{"formula": "Se5S", "sg": "C2", "case": "temperature: 600, bands: hse06, carriers: holes, doping: 19", "xc": "phonons at Γ and the response to a field (r²SCAN+D4)", "static relative permittivity supplied to AMSET": 9.3, "effective polar optical phonon energy [meV]": 17}
{"formula": "YSc₄O", "sg": "Cmcm, no. 63", "xc": "linear response in r²SCAN", "total EPC strength": 0.45}
{"formula": "BaC₁₈H", "sg": "P6̄, no. 174", "xc": "r2SCAN meta-GGA", "volume per atom [A^3/atom]": 10.0}
{"formula": "CaTm₅MgS₈", "sg": "Immm, no. 71", "xc": "r2SCAN meta-GGA", "photon-energy span of the optically clear window above the lowest-lying plasmon mode [eV]": 0.19, "width of the spectral range with hyperbolic behavior [eV]": 0.03, "chroma C*": 25, "color coordinate L*": 37, "a*": 23, "b*": 10}
{"formula": "PbThTe₃ (111)", "sg": "Fddd, no. 70", "xc": "r2SCAN meta-GGA", "surface energy σ [J m-2]": 0.24}
{"formula": "Ti3VMoC5", "sg": "R3m", "xc": "r2SCAN meta-GGA", "crystal density [g/cc]": 5.89, "formation energy ΔE_cp relative to the most competing phases [meV atom⁻¹]": 63, "crystal binding energy relative to isolated atoms [eV per atom]": 6.95, "density of states at the Fermi energy [per eV per atom]": 0.31}
{"formula": "Be₂Ge₅N₈", "sg": "Pmn2₁, no. 31", "case": "temperature: 300", "xc": "HSE06 hybrid DFT", "highest principal lattice thermal conductivity at 300 K from the Peierls–Boltzmann equation with the HSE06 hybrid functional [W/(m K)]": 57.62, "HSE06-BTE average κ_lat at 300 K with no isotope scattering [W/(m K)]": 57.21, "fraction of the scattering of heat-carrying phonons arising from four-phonon (4ph) processes in an HSE06 Boltzmann transport calculation at 300 K [%]": 1.3, "cutoff MFP giving half of the total lattice thermal conductivity at 300 K by the BTE with the HSE06 hybrid functional [nm]": 263.2, "κ_L along a at 300 K (HSE06, BTE) [W/(m K)]": 57.62, "lattice contribution to the thermal conductivity along b at 300 K (Boltzmann transport, HSE06 hybrid functional) [W/(m K)]": 36.41}
{"formula": "LaSnBi (130)", "sg": "Cmcm, no. 63", "xc": "r2SCAN meta-GGA", "surface energy σ [J m-2]": 0.70}
{"formula": "LiIn₂GeAs", "sg": "R3m, no. 160", "xc": "Meep, on r²SCAN+rVV10", "wire-grid PER at 365 nm [dB]": 51.9, "wire-grid polarizer transmittance at 365 nm [%]": 60}
{"formula": "LiPd₂Cu₂", "sg": "I4/mmm, no. 139", "xc": "a learned potential, on a structure that the potential relaxed and DFT didn't", "MLIP-relaxed volume (no DFT relaxation) [A^3/atom]": 12.64, "MLIP formation energy (MLIP-relaxed structure, no DFT relaxation) [eV per atom]": -0.223, "MLIP energy above competing phases (MLIP-relaxed structure, no DFT relaxation) [meV atom⁻¹]": 31}
{"formula": "LaP5O14", "sg": "Pmna", "xc": "r2SCAN meta-GGA", "formation energy [eV per atom]": -2.54}
{"formula": "Rb2K4O", "sg": "P-6m2", "xc": "r2SCAN meta-GGA", "width of the spectral range with hyperbolic behavior [eV]": 0.00, "chroma C*": 20, "color coordinate L*": 79, "a*": -1, "b*": 20, "minimum ħω_p over polarizations [eV]": 1.86}
{"formula": "Ti7Cd3C4", "sg": "R-3m", "xc": "r2SCAN meta-GGA", "smallest principal value of the phonon-limited resistivity tensor at 300 K [uOhm cm]": 23.67}
{"formula": "ZrNiSn", "sg": "P63mc", "case": "temperature: 300", "measured": "ZrNiSn (half-Heusler, F-43m): thermal conductivity = 8.8 W/(m K) (298 K)", "xc": "Boltzmann equation in PET-MAD, on a structure that the potential relaxed and DFT didn't", "relative weight of the Wigner coherence term in κ_lat at 300 K (BTE with an ML interatomic potential) [%]": 1.56, "relative contribution of four-phonon processes to the scattering of heat-carrying modes at 300 K, from the Boltzmann transport equation with a machine-learned potential [%]": 4.6, "MLIP-BTE mean free path Λ_50 at 50% thermal conductivity accumulation at 300 K [nm]": 33.8, "lattice thermal conductivity along the a axis at 300 K from the Boltzmann transport equation with a machine learning interatomic potential [W/(m K)]": 7.91, "bb component of the lattice thermal conductivity tensor at 300 K (BTE with MLIP force constants) [W/(m K)]": 7.91, "κ_ph ∥ c (300 K, BTE, ML potential) [W/(m K)]": 9.10}
{"formula": "Rb2MoO4", "sg": "C2/m", "xc": "r2SCAN meta-GGA", "incompressibility [GPa]": 29}
{"formula": "Sr₁₅LaBi₁₂Br₄", "sg": "C222₁, no. 20", "xc": "r²SCAN+rVV10", "volume per atom [A^3/atom]": 35.8}
{"formula": "Ca3Mo2O7", "sg": "Cc", "xc": "r²SCAN+U", "fraction of the positive contribution to thermal expansion canceled by modes with negative Grüneisen parameters at 300 K (r2SCAN+U) [%]": 1, "mean linear CTE at 300 K (r2SCAN+U, full QHA) [10⁻⁶/K]": 7.8}
{"formula": "tsumoite (BiTe)", "xc": "r²SCAN's bands fitted to HSE06's (with spin-orbit coupling)", "E_g used (HSE06+SOC, < 0 for band overlap) [eV]": -0.05}
{"formula": "MgPdO₃", "sg": "R3̄, no. 148", "xc": "r²SCAN+rVV10", "crystal density [g/cc]": 5.69, "formation energy ΔE_cp relative to the most competing phases [meV atom⁻¹]": 12, "crystal binding energy relative to isolated atoms [eV per atom]": 4.51}
{"formula": "MgMnTi₃O₈", "sg": "R3m, no. 160", "xc": "r²SCAN+U", "net spin moment [μ_B/atom]": 0.00}
{"formula": "Tl₂CaS₂", "sg": "R3̄m, no. 166", "case": "temperature: 900, bands: hse06, carriers: holes, doping: 19", "xc": "AMSET without the carriers' screening of phonons (r²SCAN's bands fitted to HSE06's, with spin-orbit coupling)", "ratio of POP to total scattering rate for holes in the pristine crystal at T = 900 K [%]": 93, "hole POP scattering rate at 900 K (undoped crystal) [per ps]": 369.1, "S (AMSET, p = 10¹⁹ cm⁻³, T = 900 K) [μV K⁻¹]": 333}
{"formula": "Ni2Pd5", "sg": "I4/mmm", "xc": "Meep, on r²SCAN", "wire-grid PER at 193 nm [dB]": 8.4, "wire-grid polarizer transmittance at 193 nm [%]": 23}
{"formula": "SmHfZr₄GeNbO₁₆", "sg": "P222₁, no. 17", "xc": "an optimally tuned hybrid", "remark": "4f levels left out", "calculated bandgap [eV]": 5.90}
{"formula": "CoGa4N5", "sg": "P3m1", "case": "(01-11) surface", "xc": "r2SCAN meta-GGA", "surface energy σ [J m-2]": 1.95}